{"compound": "zinc selenide", "space_group": "R3m", "system": "(11-20) facet, 9.9 Å film", "method": "HSEsol", "EA [eV]": 3.59, "expt.": "ZnSe (F-43m): electron affinity = 4.09 eV (approximate value)"}
{"compound": "CrAs2", "space_group": "C2/m", "system": "(100) surface, 7.6 Å film", "method": "r²SCAN", "average DOS within approximately ±0.2 eV of the Fermi level [states/eV per atom]": 0.580, "spin polarization P close to the Fermi level [%]": 14.68, "maximum spin magnetic moment on a single atom [μB]": 2.608}
{"compound": "wurtzite magnesium selenide", "method": "SCAN+rVV10", "calculated largest spacing between adjacent energy levels near the Fermi level [eV]": 3.240, "calculated highest occupied to lowest unoccupied eigenvalue gap [eV]": 3.240, "expt.": "MgSe (zinc blende, F-43m): band gap = 4.05 eV (300 K)"}
{"compound": "B1 Hf4 N3", "space_group": "Pm-3m", "system": "neutral Nᵢ defect, 32-atom cell", "method": "TPSS", "average DOS within approximately ±0.4 eV of the Fermi level [states/eV per atom]": 0.245}
{"compound": "As1 Ga1 In2 P2", "space_group": "Pm", "system": "neutral V_Ga defect (next to 1 As and 3 P), 24-atom cell, from the pure elements", "method": "r2SCAN+D3(BJ)", "remark": "doubtful: it includes the strain energy of another functional's geometry", "formation energy [eV]": 4.42}
{"compound": "copper aluminate spinel", "method": "AM05", "remark": "doubtful: it includes the strain energy of another functional's geometry", "formation enthalpy [eV atom⁻¹]": -2.18, "expt.": "formation enthalpy = -1823 kJ/mol (298 K)"}
{"compound": "Bi1 In3 Se6", "space_group": "P2₁/m", "system": "Pb_Bi defect, 1 in 4", "method": "MACE-MPA-0+D3(BJ) (machine-learned potential)", "ΔE_sub [eV]": 0.09}
{"compound": "ordered Ga₀.₅Al₀.₅P", "space_group": "P2/m", "system": "neutral P_Ga defect, 48-atom cell, from the pure elements", "method": "r2SCAN+D3(BJ)", "remark": "doubtful: it includes the strain energy of another functional's geometry", "formation energy [eV]": 2.39}
{"compound": "rubidium nickel tribromide", "space_group": "P6₃/mmc", "system": "(10-10) facet, 12.5 Å film", "method": "HISS", "remark": "not the ground state", "EA [eV]": 2.54}
{"compound": "Pd4Cu3In2", "space_group": "C2/m", "system": "(010) surface, 8.1 Å film", "method": "GGA-PBEsol", "average DOS within approximately ±0.2 eV of the Fermi level [states/eV per atom]": 0.447}
{"compound": "tribarium tungstate", "space_group": "C2/m", "system": "(010) facet, 6.1 Å film", "method": "HSE06", "surface energy per unit area [J/m²]": 0.57}
{"compound": "Ba6 Ir1 O2", "space_group": "C2/m", "system": "(010) facet, 6.5 Å film", "method": "HSE06", "calculated energy band gap [eV]": 0.00}